{"compound": "Si(111), with one Cl on each top Si atom", "system": "etch step H(g) → H (on the site's own Si), with the surface's Si-Si (the named bond) parted (the first reaction of H• near the Si-Si back bond of (*Si)2SiCl2; once the site has reacted with 1 Cl2), 1.15 nm² cell", "method": "RPBE//r²SCAN+rVV10", "remark": "r2SCAN+rVV10 missed its lab check on barriers; an adsorbed atom starts beneath the surface; another bond may react more easily; includes the strain of a crowded layer; its electronic state is in doubt; semilocal DFT tends to lower or remove radicals' barriers; the path was followed in a higher electronic state", "reverse reaction barrier [eV]": 2.90}
{"compound": "SiO2(101) surface (α-cristobalite) bearing 4.9 OH/nm² as single silanols", "system": "reaction O-SiH(NMe2)2* → O-SiH(NMeCH2)* + HNMe2 (hydrogen transfer between ligands; following O-H* + SiH(NMe2)3 → O-SiH(NMe2)2* + HNMe2; the grafted Si is bonded to one O of the surface), periodic surface cell, 1.63 nm²", "method": "RPBE//r²SCAN+rVV10", "remark": "not checked against measurements; a lower path may exist; other bonds change too", "reverse reaction barrier relative to the adsorbed product state [eV]": 1.15}
{"compound": "Si0.5Ge0.5(100)-(2×1), with one H on each dimer atom", "system": "etch step (*Ge)2(*SiH)GeH + H2O2(g) → (*Ge)(*SiH)GeH(OH) + *Ge(OH) (H2O2 breaking the Ge-Ge back bond), 1.22 nm² cell", "method": "RPBE//r²SCAN+rVV10", "remark": "r2SCAN+rVV10 missed its lab check on barriers; a higher saddle may lie on the way; a lower path may exist; a structure isn't fully relaxed; one random arrangement of the alloy; other bonds change too; the etchant has already bound at the start; the saddle covers only part of the step; the saddle may be that of another motion", "energy barrier of the back reaction from an intermediate [eV]": 4.90}